Simulation summary

formula	space group	system	method	remark	result
monoclinic CrAlB3(010) surface	Cm	thickness t = 7.3 Å	DFT (LDA)	doubtful	computed energy gap 0.00 eV
HfZrTi2S8	P2	-	WC	-	formation energy per atom -1.46 eV per atom
S-phase MgCuAl2(010) surface	-	thickness t = 9.2 Å	PBE+D3	doubtful: the cell isn't fully relaxed	computed energy gap 0.00 eV
hexagonal La2O3	P-3m1	(0001) surface, 18.6 Å film	MACE-MPA-0 (machine-learned potential)	-	specific surface energy 0.66 J/m²
ZrPtSe2Te2	-	sheet	revPBE	doubtful: the average over energy may be far from the value at the Fermi level itself, and can even change the other way	mean density of states in a window of roughly ±0.4 eV centred on EF 0.201 states/eV per atom
In2Ga2SSe3	P3m1	Ge substituting for Ga (next to 1 In and 3 Se), under +1% of biaxial strain in the (0001) plane (on the ordered crystal's own axes), 1 in 8	DFT-PBE	doubtful: the moment doesn't fit the electron count, so bands are partly filled on this k-mesh	net spin magnetization integrated over the cell 0.523 μ_B; maximum local spin moment 0.061 μ_B
rhombohedral Li2Ag2Cl3Br(11-20) surface	R3m	thickness t = 9.5 Å	HSE06+D3(BJ)	-	computed direct band gap 3.760 eV
CdZnTe2	P-4m2	neutral Zn-on-Te antisite, 32-atom cell	DFT-PBEsol	-	avg. 1NN radial relaxation around the defect (+ outward, − inward) -0.183 Å; max. displacement of host atoms 0.795 Å